Computed values

CsCu₃O₂ (P3̄m1, No. 164); r²SCAN; dNN(Cu–O): 1.83 angstrom; dNN(Cs–O): 3.40 angstrom
KBeAs (P6̄m2, No. 187); r²SCAN; K/G: 1.30; longitudinal acoustic velocity: 5.38 km s⁻¹; transverse elastic wave velocity vt: 3.32 km s⁻¹; Debye velocity: 3.66 km s⁻¹; TD: 385 K; minimal lattice thermal conductivity (k_min): 0.83 W m⁻¹ K⁻¹
SrLa₂GeN₄ (Cmcm, No. 63); r²SCAN; calculated slope of the minimum direct gap vs. ln(V/V0): 0.78 eV; incompressibility K: 107 GPa
RhPtZnIn (F4̄3m, No. 216); r²SCAN; saturation magnetization: 0.030 T; spin polarisation P(EF): 9 %